Computed values

Within PBEsol, the band of the bend of OH bonded to Si (mixed with the torsion of OH bonded to Si; the lower in wavenumber of 2 such; one mode per cell) at the reacting site after the step O-HfI3* + NH3 → O-HfI2(NH2)* + HI (earlier: HfI4 binds at O-H and loses I as HI) on SiO2(101) (α-cristobalite, 4.9 single silanols/nm²) (cell area 1.6 nm²) (remark: such values missed their lab check in r2SCAN+rVV10; another conformer than in r2SCAN+rVV10; the product may have lower forms) is found to have a harmonic wavenumber of 864 cm-1.
Within PBEsol, the band of the rock of CH3 bonded to N (the 2nd highest in wavenumber of 3 such; 3 modes per cell) at the reacting site after the step O-H* + Hf(NMe2)4 → O-Hf(NMe2)3* + HNMe2 on AlN(10-10) with OH and H coadsorbed one per site on all first-layer Al and N atoms respectively (cell area 0.9 nm²) (remark: the product may have lower forms) is found to have an intensity-weighted band centre (harmonic) of 1101 cm-1.
The band of the symmetric Ir-C stretch of C bonded to three Ir and O (mixed with the skeletal bend at Ir bonded to C and 9 Ir; skeletal bend at Ir bonded to C, Co and 9 Ir; one mode per cell) at the reacting site after the step CoCp(CO)2 → Co(C5H5)(CO)* + CO* on adsorbate-free Ir(111) (cell area 1.0 nm²) was studied in rev-vdW-DF2 (remark: such values missed their lab check in r2SCAN+rVV10; the product may have lower forms), where its harmonic wavenumber equals 393 cm-1.
Within PBEsol at r²SCAN's lattice, a vacancy of Te next to interstitial H in ZnTe [F-43m] (charge +1, C2v symmetry, local vibrational mode: the 2nd highest of 4 found about its light atoms, a bend or wag of H across its bonds to Zn and Zn) is found to have a vibrational wavenumber in the harmonic approximation using a cell with 64 sites and a single k point of 704 cm-1.
The band of the bend of NH bonded to two Si (the 3rd highest in wavenumber of 3 such; one mode per cell) at the reacting site after the step N-H* + HfBr4 → N-HfBr3* + HBr on β-Si3N4(0001) functionalized with NH2 at 6.0/nm² and NH at 6.0/nm² (cell area 1.5 nm²) was studied in rev-vdW-DF2 (remark: such values missed their lab check in r2SCAN+rVV10; the product may have lower forms), where its harmonic wavenumber equals 795 cm-1.
Within r2SCAN, Ca_Ga-B_Ga in GaN (charge 0, Cs symmetry, local vibrational mode: the 4th highest of 9, mostly of atoms other than the defect's B) (remark: may lie within the host's longitudinal optical band) is found to have a harmonic wavenumber of 752 cm-1.
The band of the in-plane vibration of H bonded to three Ru (the lower in wavenumber of 2 such; one mode per cell) at the reacting site after the step SiHMe3 → SiMe3* + H* on adsorbate-free Ru(0001) (cell area 1.0 nm²) was studied in r²SCAN+rVV10 (remark: such values missed their lab check in r2SCAN+rVV10; the product may have lower forms), where its harmonic wavenumber equals 806 cm-1 and its ν̃_harm with H replaced by ²H equals 570 cm-1.
The band of the antisymmetric Mo-O stretch of O bonded to C and three Mo (one mode per cell) at the reacting site before the step OMe* → O* + CH3* (earlier: OMe is adsorbed alone) on bare Mo(110) (1.1 nm² cell) was studied in r²SCAN+rVV10 (remark: such values missed their lab check in r2SCAN+rVV10), where its harmonic wavenumber equals 327 cm-1 and its ν̃_harm with H replaced by ²H equals 316 cm-1.